TiWCu in P4/nmm (+3.6% biaxial strain in the (110) plane, other dimensions held) was studied in HSE06, where its DOS near EF (about ±0.2 eV) equals 0.418 states/eV per atom.
Within HSE06, Ca3PdAg2 in P4/mmm (remark: doubtful) is found to have a DOS near EF (about ±0.2 eV) of 0.443 states/eV per atom.
Cu2Al3 in P-3m1 was studied in r2SCAN, where its DOS near EF (about ±0.2 eV) equals 0.208 states/eV per atom.
CdSn2Se3 in P-3m1, #164 was studied in SCAN+rVV10, where its DOS near EF (about ±0.2 eV) equals 0.019 states/eV per atom.